Calculated properties

HSE06@PBE run on monoclinic ZrSi₅N₈ (Pm, no. 6), -1.6% biaxial strain in the (100) plane finished: calculated electronic band gap = 4.0 eV